Computed values

DFT (PBEsol) gives TiH (Cccm) a volume per atom of 9.5 Å³/atom.
r²SCAN+U+rVV10 gives FeBrCl$_{2}$ (Pnnm, #58) a magnetization M of 0.00 Bohr magnetons per atom.
HSE06 hybrid DFT predicts that Y$_{2}$ZnMn$_{2}$N$_{4}$ (P3m1, #156) has a theoretical minimum direct energy gap of 1.31 eV.
r2SCAN meta-GGA gives Ba$_{3}$Pt$_{5}$Ga$_{6}$ (P$\bar{6}$2m, #189) a magnetization M of 0.00 Bohr magnetons per atom.
r2SCAN meta-GGA predicts that ordered Hf$_{0.5}$Ti$_{0.5}$N (R$\bar{3}$m, #166) has a theoretical bandgap energy of 0.00 eV.
r2SCAN meta-GGA predicts that LuFe$_{4}$Ga$_{8}$ (I4/mmm, #139) (remark: the magnetic order is undecided) has a magnetization M of 0.66 Bohr magnetons per atom.
HSE06 hybrid DFT gives Pt$_{3}$TeBr$_{4}$Cl$_{2}$ (Pm, #6) a theoretical minimum direct energy gap of 2.06 eV.
r²SCAN+U gives CuCrF8 (P-1) (remark: the magnetic order is undecided) a maximum local moment m$_{max}$ of 1.15 Bohr magnetons, a volume magnetization μ$_{0M}$ of 0.00 T and an energy gain of the FM state over the most stable alternative spin configuration of -66 meV per magnetic atom.
r2SCAN meta-GGA gives Li$_{3}$Ni$_{4}$MnO$_{8}$ (C2/m, #12) a mass density of 5.29 g/cm³, an energy relative to competing phases of 14 meV/atom, a cohesive energy of 4.74 eV/atom and a N(E$_{F}$) of 0.23 per eV per atom.
DFT (PBE) predicts that GdSI (Pmmn) has a maximum local moment m$_{max}$ of 6.88 Bohr magnetons, a volume magnetization μ$_{0M}$ of 0.00 T and an energy gain of the FM state over the most stable alternative spin configuration of -6 meV per magnetic atom.
r²SCAN+rVV10 predicts that ordered Ta$_{0.5}$Nb$_{0.5}$S$_{2}$ (R3m, #160) has a formation energy of -1.22 eV/atom.
r2SCAN meta-GGA gives TiNbBe$_{4}$ (F$\bar{4}$3m, #216) a maximum local moment m$_{max}$ of 0.82 Bohr magnetons, a volume magnetization μ$_{0M}$ of 0.00 T, a modulus of the electron spin polarization P(E$_{F}$) of 0.0 % and an energy gain of the FM state over the most stable alternative spin configuration of -1 meV per magnetic atom.